Calculated properties

Q: What does r2SCAN+rVV10//rev-vdW-DF2 give for the reaction (EtCp)* → CH3CH2CCHCHCHCH* on Co/Si-terminated CoSi2(110) (remark: the same calculation in rev-vdW-DF2 missed its lab check)?
A: The activation energy from the adsorbed reactant is 0.57 eV.

Q: What does harmonic transition-state theory on optB88-vdW//rev-vdW-DF2 give for the reaction SiH2I2* → SiHI2* + H* on Si-terminated C54-TiSi2(111) precovered with 3.9 (Cp) per nm² (1.82 nm² cell) (remark: the same calculation in rev-vdW-DF2 missed its lab check on clean surfaces' barriers; the layer has a lower arrangement that the search missed; the layer rearranges into a higher form than its reference, and a lower one may exist; any barrier to entering the layer is left out; only an estimate, as no saddle converged)?
A: The log10 of the reactive uptake coefficient at 300 °C, excluding site blocking by the layer is -10.6.

Task: estimate the LAK on r2SCAN geometries result for an O atom (bonded to 1 In and 2 Zn; 2.89 Å from the defect) at interstitial H (charge -1; as H on metal; nearest metals In at 1.8 Å, In at 2.0 Å, Ga at 3.2 Å, Zn at 3.3 Å and Ga at 3.5 Å) in amorphous In-Ga-Zn-O (In:Ga:Zn = 3:1:1) (remark: such values missed their lab check; a learned potential made the glass; usually not the lowest form at this charge).
Answer: ¹⁷O quadrupolar coupling constant C_Q 4.57 MHz

Q: What does RPBE give for a 3-atom bismuth nucleus on the clean ZrN(100) surface (unreacted with the surface) (remark: the same calculation in r2SCAN+rVV10 missed its lab check; the program warned about an electronic state)?
A: The energy of the heaped or upright form relative to the flat-lying form is 1.04 eV.

Q: What does ωB97M-V/SMD//B3LYP-D4 give for the aqueous cleavage of the B-O bond of B(OH)2-OSi(OH)3 (a cluster model of borosilicate glass) by acid hydrolysis with H3O⁺ (4 further explicit waters, etchant at 1 mol/L, associative path) (remark: this method missed its lab check; probably too high, as the hydronium must stay beside the bond)?
A: The gas-phase electronic energy component of the Gibbs free energy of activation at 25 °C is -19.2 kJ mol⁻¹, the contribution of implicit solvation to the free energy of activation at 25 °C is 13.2 kJ mol⁻¹, the ZPE contribution to ΔG‡ at 25 °C is 8.4 kJ mol⁻¹, the finite-temperature enthalpy correction to the Gibbs free energy barrier (without ZPVE) at 25 °C is -5.5 kJ mol⁻¹ and the entropic contribution (−TΔS‡) to the Gibbs free energy of activation at 25 °C is 66.5 kJ mol⁻¹.

Q: What does HSE06 give for a substitutional titanium impurity at the hafnium site in ferroelectric orthorhombic HfO₂ (charge -1, spin 1/2, about C1 symmetry, nucleus: Ti with 7 O at 2.03 to 2.39 Å, part of the defect and with the most spin) (remark: transition-metal guests' couplings missed their lab check; the electron may be partly the host's own; the orbital term is left out, and may be large)?
A: The ⁴⁷Ti anisotropic hyperfine coupling b (A∥ = a + 2b) is 17.9 MHz.

Q: What does HISS give for a substitutional boron impurity at the silicon site paired with interstitial copper in quartz (O₂Si) [P3₂21] (net spin 1 μB at charge -1 and 0 μB at charge -2, in a metastable form at charge -2) (remark: one charge is never the lowest (negative U); such values missed their lab check)?
A: The luminescence band width at 0 K for capture of a hole by the defect with charge -2 is 0.68 eV.

Q: What does r2SCAN+rVV10//rev-vdW-DF2 give for Al(acac)Cl adsorbed on Al-terminated Ni2Al3(10-11) (acac: acetylacetonate) (remark: the same calculation in rev-vdW-DF2 missed its lab check)?
A: The formation energy (reference states: Al(s), CH₄(g), H₂O(g), HCl(g), H₂(g)) is 0.51 eV.

Task: estimate the DD-PBE0 on HSE06 geometries result for Sc on Ga's site next to interstitial F in wurtzite GaN [P63mc] (charge 0, spin 1/2, about Cs symmetry, nucleus: Ga with 4 N at 1.95 to 1.96 Å, 2.7 Å from the atom with the most spin) (remark: this charge is never the stable one).
Answer: ⁶⁹Ga quadrupolar coupling constant CQ 4.22 MHz and N↑ − N↓ in the atom's Voronoi cell -0.001 electrons

Q: What does B3LYP-D4/C-PCM with 12 explicit outer waters give for aqueous [TaO(HPO4)(OH)3(H2O)]²⁻ (octahedral, singlet, ligand bound by 1 phosphoryl O, protonated at phosphoryl O; ligand, in any protonation state: phosphate)?
A: The avg. d(Ta–O_phosphoryl) is 2.026 Å, the mean distance from tantalum to its oxo oxygen atoms is 1.802 Å, the average Ta–O distance to the hydroxo ligands is 2.010 Å, the average Ta–OH₂ bond length is 2.396 Å, the number of H-bonds donated to outer-shell waters is 4 and the number of hydrogen bonds donated to the solute by outer-shell water molecules is 12.

Q: What does PBEsol ΔSCF on r2SCAN+rVV10 geometries give for a Cl atom (bonded to W) of intact adsorbed WCl5 on clean Rh(111) (coverage 1.01 per nm²) (remark: not checked against measurements; includes a rearrangement of the slab; may be in another magnetic state; at best metastable, as a reacted form is lower; a charge-transfer final state, so the main line may lie higher)?
A: The BE(Cl 2p3/2) + Φ(adsorbate-free surface) − BE(Cl 2p3/2, Cl bonded to H in HCl gas) is -4.33 eV.

Task: estimate the PBE0-D3(BJ)//ωB97X-D3(BJ) result for the gas-phase dissociation MgCp(iPr) → MgCp + iPr (remark: not checked against measurements).
Answer: BDE(0 K) 2.02 eV

Q: What does r2SCAN on r2SCAN+rVV10 geometries give for a C atom (in C2H6Al; bonded to 3 H and Al, and to W of the surface) of the adsorbed product of the step AlHMe2 → AlMe2* + H* on clean W(110) (coverage 0.88 per nm²) (remark: the product may have lower forms)?
A: The Bader charge on C in the ground state is -0.76 e, the Bader charge on C in the core-hole state, including the charge of the hole is -1.40 e and the adsorbate Bader electron gain in the core-hole state (overstates charge transfer) is 0.66.

Q: What does RPBE on rescaled r2SCAN geometries give for a freestanding 0.42-nm-thick (112̄0)-oriented thin film of trigonal Al₃Pd₂ [P3̄m1] (2 atomic layers) (remark: this method missed its lab check on elements' work functions)?
A: The work function Φ is 4.49 eV.

Task: estimate the binary-encounter-Bethe (BEB) theory on G0W0 levels//ωB97X-D3(BJ) result for gaseous YCl2(SMe) (name: dichloro(methanethiolato)yttrium) (remark: not checked against measurements).
Answer: electron-impact total ionization cross section (TICS) at 70 eV 18.6 Å², electron-impact total ionization cross section (TICS) at 100 eV 17.6 Å², electron-impact total ionization cross section (TICS) at 200 eV 13.4 Å², electron-impact total ionization cross section (TICS) at 500 eV 7.64 Å² and electron-impact total ionization cross section (TICS) at 1000 eV 4.57 Å²

Task: estimate the r2SCAN with semicore states result for a Zn atom (bonded to 5 O at 1.91 to 2.19 Å) in amorphous In-Ga-Zn oxide (In:Ga:Zn = 1:1:4) (defect-free, quenched sample 6) (remark: such values missed their lab check; a learned potential made the glass; the sign means little, as η is near 1).
Answer: ⁶⁷Zn quadrupolar coupling constant C_Q 22.0 MHz